DFT results

| crystal | system | functional | remark | Ez in the film (+z along the out-of-plane polarization) [MV/cm] |
|---|---|---|---|---|
| (001)-oriented polar orthorhombic ZrO2 (space group Pca2_1) between short-circuited nitrogen-terminated MoN(0001) electrodes | 8-cation-layer monodomain film, abrupt interfaces, NiAs-type MoN electrodes strained to match, cubic fluorite as the polarization reference | TASK on r2SCAN+rVV10 geometries | not checked against measurements; the electrode is strained by up to 7.6%; an electrode reconstructed | 11.2 |
| (001)-oriented polar orthorhombic Hf0.5Zr0.5O2 (space group Pca2_1) between short-circuited nitrogen-terminated TiN(111) electrodes | thickness: 8 cation planes, alloy: ordered, electrodes: TiN (B1) strained to the film, model: abrupt single-domain, P reference: cubic fluorite | RPBE on r2SCAN+rVV10 geometries | not checked against measurements; an electrode reconstructed | 8.4 |
| parallel-plate capacitor of wurtzite-type ZnO(0001) with both W(110) plates grounded | 8 cation planes, bcc W electrodes strained to the film, single domain | RPBE on r2SCAN+rVV10 geometries | not checked against measurements; an interface reacted; sensitive to the k-mesh; a band edge is near the Fermi level in r2SCAN+rVV10, so carriers may spill into the film | 0.9 |
| short-circuited W(110)/HfO2(001)/W(110) capacitor with a polar Pca2_1 film | 8 cation planes thick, bcc W strained to fit the film, abrupt single-domain model, polarization counted from cubic fluorite, with 1/2 O removed for each outermost cation at its top interface, polarized toward the top interface | RPBE on r2SCAN+rVV10 geometries | not checked against measurements | -1.3 |